[r²SCAN] Sc5Ni4Cd (P4/mmm): theoretical bandgap = 0.00 eV
[HSE] LaPtP (P63/mmc): net magnetic moment μ = 0.00 μB/atom
[r²SCAN+rVV10] hexagonal Rh2SbTe2 (P63/mmc): net magnetic moment μ = 0.00 μB/atom
[r²SCAN] cubic V4C3 (Pm-3m): formation energy from the elements = -0.43 eV per atom